{"compound": "Ca2ZnO3", "space_group": "Immm", "system": "(001) surface, 14.5 Å film", "method": "r2SCAN+D3(BJ)-ATM", "surface energy [J/m²]": 1.70}
{"compound": "tetragonal ZrHfCSi (110)", "space_group": "P4/mmm", "system": "12.5 Å film", "method": "r²SCAN", "surface energy [J/m²]": 0.98}
{"compound": "WTiC2", "space_group": "P31m", "system": "(10-10) surface, 14.8 Å film", "method": "r²SCAN", "surface energy [J/m²]": 1.75}
{"compound": "RuB", "space_group": "P-6m2", "system": "(11-20) surface, 7.1 Å film", "method": "PBEsol", "surface energy [J/m²]": 3.42}
{"compound": "Hg2Zn2S3Se", "space_group": "Cm", "system": "(010) surface, 6.0 Å film", "method": "r²SCAN", "surface energy [J/m²]": 0.32}
{"compound": "La3NiSn", "space_group": "P63/mmc", "system": "(10-10) surface, 12.8 Å film", "method": "r²SCAN", "surface energy [J/m²]": 0.62}
{"compound": "monoclinic AlGa3SeTe5 (010)", "space_group": "Cm", "system": "6.2 Å film", "method": "r2SCAN+rVV10", "surface energy [J/m²]": 0.48}
{"compound": "tetragonal W4Ti (110)", "space_group": "I4/m", "system": "10.0 Å film", "method": "EAM (force field)", "surface energy [J/m²]": 3.17}
{"compound": "tetragonal Au2Cs3Br (101)", "space_group": "P4/mmm", "system": "8.0 Å film", "method": "LDA", "remark": "doubtful: it includes the strain energy of another functional's geometry", "surface energy [J/m²]": 0.23}
{"compound": "IrCo2Cu2Al5", "space_group": "C2/m", "system": "(010) surface, 6.0 Å film", "method": "BLYP", "remark": "doubtful: it includes the strain energy of another functional's geometry", "surface energy [J/m²]": 1.30}
{"compound": "HgP2", "space_group": "P43212", "system": "(001) surface, 4.9 Å film", "method": "PBEsol", "surface energy [J/m²]": 0.42}
{"compound": "monoclinic Al5TaTi4 (110)", "space_group": "P2/m", "system": "5.2 Å film", "method": "r2SCAN+SOC", "surface energy [J/m²]": 2.23}